First-principles data

Formula; Symmetry; System; Theory; Remark; Result
MoSi2; I4/mmm; cleavage through a sheet of Pd on Mo sites in the (001) plane, C11b structure, 2.44 Pd per nm² or 1 per 4 primitive cells of the plane, neutral cell, cut between atomic planes 1.33 Å apart, with Si outermost on both sides; r2SCAN; "not checked against measurements; may depend on the slab's thickness"; "E_seg per Pd atom (bulk → relaxed cleavage surface, negative values weaken cohesion) -2.00 eV; relative shift of the relaxed separation work from the pure-crystal value -15.9 %; relaxed work of separation W_sep (both surfaces combined) 4.14 J m-2"
bare GaSb(110) surface; -; "etch step (*Sb)2(*SbF)GaF → the surface without it + GaF(g) (GaF leaving; once the site has reacted with 1 F2), lateral cell area of 1.58 nm²"; r2SCAN+rVV10; "not checked against measurements; it's only for a move to another site; the saddle may be that of another motion"; "energy barrier 1.75 eV; Ea,rev (from the adsorbed products) 0.86 eV; overall barrier including desorption (largest rise from any state to a later one) 1.88 eV"
the reaction Mo(acac)3* → Mo(CH3C(O)CC(CH3)O)(acac)2* + H* on Mo(110) precovered with 9.1 O per nm²; -; 1.75 nm² cell, acac: acetylacetonate; r2SCAN+rVV10//rev-vdW-DF2; "the same calculation in rev-vdW-DF2 missed its lab check on clean surfaces' barriers; the barrier may be too high, as the path starts above the reactants' lowest state"; "barrier height from the adsorbed reactant to the transition state 0.97 eV; energy of the activated complex relative to the reactant in the gas phase -3.76 eV; ΔEa,app (covered − clean), with gas-phase reference states 2.65 eV"
beta-Ga2O3; C2/m; In on Ga's site next to Li on Ga's site, charge -2, on the Ga site with 6 O at 1.94 to 2.07 Å, atom: Li with 6 O at 1.97 to 2.29 Å, part of the defect; HSE06 ΔSCF on r2SCAN geometries; such values missed their lab check, which had only other elements; Li 1s core-level shift with respect to Li_Ga in the -2 charge state 0.02 eV
the aqueous cleavage of the Si-Si bond of SiH3-SiH3 (a cluster model of silicon) by F⁻; -; 1 further explicit water, etchant at 1 mol/L, associative path; ωB97M-V/C-PCM//B3LYP-D4; "this method missed its lab check; no saddle was found, so a constrained structure stands in for it; in ωB97M-V/SMD it lies below a neighboring minimum, so is no barrier from that side; with so few waters the separated reactants lie too high, so the etchant seems too reactive"; relative Gibbs energy of TS2 (Si-Si cleavage, 25 °C, separated reactants = 0) 36.4 kJ/mol
4H-SiC; P63mc; B on Si's site next to Cl on C's site, 4H polytype, charge -1, C1 symmetry, atom: the defect's B, with 3 C as neighbours; r2SCAN; -; "largest wavenumber from the one-atom partial Hessian (rest of the lattice frozen) 740 cm-1; Einstein-oscillator wavenumber ν̃_E for one atom vibrating along its second-stiffest axis in an otherwise rigid lattice 731 cm-1; lowest principal Einstein frequency of the atom with the rest of the lattice held fixed 529 cm-1"
α-quartz silicon(IV) oxide; -; (S_O–Ge_Si) defect complex, charge +1, spin 1/2, about C1 symmetry, nucleus: O with 1 Si at 1.63 Å and 1 Ge at 1.72 Å, 3.0 Å from the atom with the most spin; HSE06; -; "isotropic part of the ¹⁷O hyperfine tensor -5.30 MHz; ¹⁷O dipolar hyperfine coupling T (A∥ = a_iso + 2T) -4.42 MHz; e²qQ/h for ¹⁷O -6.61 MHz; electric field gradient asymmetry parameter 0.31; site spin magnetisation (Voronoi-cell integration) 0.024 electrons; integrated s spin density inside the atomic PAW sphere 0.001 electrons"
HNMe2 adsorbed on Si(100)-(2×1), with one Br on each dimer atom; -; coverage 0.85 per nm², intact; r2SCAN+rVV10; -; "substrate deformation energy E_def,sub 0.00 eV; distortion energy of the adsorbate, E_dist,ads 0.00 eV; adsorbate-surface interaction energy E_int at the adsorbed geometry -0.32 eV; ΔEc,nl on adsorption (nonlocal dispersion term) -0.17 eV"
layered hexagonal Al0.75Sc0.25N (flatness imposed) with an As content of 4.17% on the anion sublattice; -; cell and ions relaxed to zero stress, single Al36Sc12N46As2 SQS cell; LDA; not checked against measurements; energy difference from the wurtzite phase, E − E_wurtzite 161.0 meV per formula unit
nickel (Ni); Fm-3m; substrate-free layer, 0.69 nm thick, parallel to the (100) plane, 4-atomic-layer-thick film; r2SCAN on rescaled PBEsol geometries; -; N(EF) 1.33 states/(eV atom)
Y on Mo's site beside an adatom of H in free-standing monolayer 2H-MoS2; -; -; r2SCAN+rVV10; "the same atoms are lower as another defect; not checked against measurements"; formation energy when neutral (from hcp Y, H2 gas and bcc Mo) 1.00 eV
gaseous Rh(acac)(cod); -; name: (acetylacetonato)(1,5-cyclooctadiene)rhodium; G0W0@ωB97X-D3(BJ)//ωB97X-D3(BJ); not checked against measurements; "ionisation energy of occupied level 1, counted from the highest, degenerate levels grouped 7.2 eV; ionisation energy of occupied level 2, counted from the highest, degenerate levels grouped 7.9 eV; ionisation energy of occupied level 3, counted from the highest, degenerate levels grouped 8.0 eV; ionisation energy of occupied level 4, counted from the highest, degenerate levels grouped 8.2 eV; ionisation energy of occupied level 5, counted from the highest, degenerate levels grouped 8.9 eV; ionisation energy of occupied level 6, counted from the highest, degenerate levels grouped 9.5 eV"
gaseous InCl3(NCMe); -; name: (acetonitrile)trichloroindium; G0W0@ωB97X-D3(BJ)//ωB97X-D3(BJ); not checked against measurements; "ionisation energy of occupied level 14, counted from the highest, degenerate levels grouped 26.7 eV; ionisation energy of occupied level 15, counted from the highest, degenerate levels grouped 30.8 eV"
theta-aluminum(III) oxide; -; (Vac_Al–Hf_Al) defect complex, charge 0, spin 1, on the Al site with 4 O at a mean 1.77 Å and the Al site with 4 O at a mean 1.77 Å, about Cs symmetry, nucleus: O with 2 Al at 1.79 to 1.89 Å, with the most spin, mean of 2 alike; DD-PBE0 on HSE06 geometries; the ground state is unsure; "isotropic part of the ¹⁷O hyperfine tensor -29.4 MHz; ¹⁷O dipolar hyperfine coupling T (A∥ = a_iso + 2T) -65.8 MHz; e²qQ/h for ¹⁷O -14.9 MHz; site spin magnetisation (Voronoi-cell integration) 0.871 electrons"
NiSi2; Fm-3m; dissolved Cu, rich limits set by the pure elements or spontaneous vacancies, ignoring other compounds; RPBE on r2SCAN geometries; "the same calculation in r2SCAN missed its lab check; this route is in doubt"; "Q (V_Ni mechanism, equilibrium, Ni-rich, from the most stable site) 7.55 eV; Q (V_Ni mechanism, equilibrium, Si-rich, from the most stable site) 5.21 eV"
H_i in a-Ga-Zn-O (Ga:Zn = 1:5); -; model 7 (150 atoms/cell); HSE06 + transition-state theory with r2SCAN prefactors; "a learned potential made the glass; the activation energy is too high, to judge by measurements"; base-10 logarithm of the defect diffusivity in cm²/s at 100 °C in the +1 charge state -18.8
gaseous MgCl(OMe); -; name: chloro(methoxo)magnesium; binary-encounter-Bethe (BEB) theory on G0W0 levels//ωB97X-D3(BJ); not checked against measurements; "electron-impact total ionization cross section (TICS) at 12 eV 0.407 Å²; electron-impact total ionization cross section (TICS) at 15 eV 1.84 Å²; electron-impact total ionization cross section (TICS) at 20 eV 4.50 Å²; electron-impact total ionization cross section (TICS) at 30 eV 7.96 Å²; electron-impact total ionization cross section (TICS) at 50 eV 10.6 Å²; electron-impact total ionization cross section (TICS) at 70 eV 11.1 Å²"
niobium(III) nitride (NbN); Fm-3m; (111) equi-biaxial tensile straining with free Poisson relaxation perpendicular to the plane; PBEsol; in r2SCAN the structure is unstable, or nearly so, even before it's strained; "average biaxial true stress at 12% equibiaxial strain 35.7 GPa; average biaxial true stress at 13% equibiaxial strain 36.2 GPa; average biaxial true stress at 14% equibiaxial strain 35.9 GPa; average biaxial true stress at 16% equibiaxial strain 23.7 GPa"
zinc monoselenide (ZnSe); -; (Vac_Se–N_Se) defect complex, charge -1, atom: Se with 4 Zn at 2.44 to 2.55 Å, 3.9 Å from the defect; HSE06 ΔSCF on r2SCAN geometries; such values missed their lab check, which had only other elements; Se 3d BE shift vs. pristine crystal -0.41 eV
free-standing (001) slab of monoclinic (P21/c) Hf0.5Zr0.5O2 with 6 cation layers; -; Hf and Zr in alternate planes, 2×1 cell, bare, doped with 1 Ge for Hf per 53 Å² cell, dopants in the middle layers; r2SCAN on r2SCAN+rVV10 geometries; "not checked against measurements; its sign can depend on which middle layer the dopants took"; vacuum-level step of the doped film minus that of the undoped film (each as the originally higher-level face minus the other) 0.18 eV
a-InGaZnO4 at a low density of 4.75 g/cm³; -; "O vacancy holding one H (charge 0; as H on metal; the missing O was bonded to 2 In, 1 Ga and 1 Zn; nearest metals In at 1.9 Å, In at 2.5 Å, Zn at 2.6 Å, Ga at 2.9 Å and Zn at 3.4 Å)"; LAK on r2SCAN geometries; "not checked against measurements; a learned potential made the glass; it may ionize in a larger cell; this form is never the stable one in HSE06"; "overall ESR hyperfine broadening from In, Ga and H nuclei (standard deviation σ) 108.5 mT; standard deviation σ of the entire In, Ga and H hyperfine pattern in ESR after removing the nucleus with the largest contribution 29.9 mT; unpaired-spin participation ratio relative to the cell size (about 170 atoms) 0.036"
N vacancy close to the GaN(1-100)/SiO2 interface; -; 3.3-Å depth into GaN relative to interface 1, bonded to 4 Ga atoms; r2SCAN; "one site in one model; shallow levels aren't counted"; "stable charge state q at EF = EV (GaN) 3 e; stable defect charge state at EF = EC of GaN 1 e"
amorphous In-Ga oxide (In:Ga = 1:5); -; "Ga atom (neighbours O at 1.90, 1.93, 1.94 and 1.99 Å; H at 1.67 Å; nearest metal Ga at 2.94 Å; 1.67 Å from the defect) at an O vacancy holding two H (charge 0; as two H on metals; the missing O was bonded to 3 Ga; nearest metals Ga at 2.0 Å, Ga at 2.1 Å, Ga at 2.5 Å, Ga at 3.4 Å and In at 3.5 Å)"; LAK ΔSCF on r2SCAN geometries; "not checked against measurements; a learned potential made the glass"; Ga 2p XPS binding energy shift vs. the mean over Ga atoms in the defect-free film 0.28 eV
HfZrO4; Pc; Sr on Hf's site next to Y on Hf's site, polar orthorhombic phase, Hf and Zr in alternate (001) planes, charge 0, spin 1/2, about C1 symmetry, nucleus: Zr with 7 O at 2.06 to 2.23 Å, 2.13 Å from the atom with the most spin; HSE06; "a lower, rearranged state exists; the isotropic part is numerically unsure by about 3 MHz; the isotropic part lacks core polarization"; ⁹¹Zr isotropic hyperfine coupling constant 13.5 MHz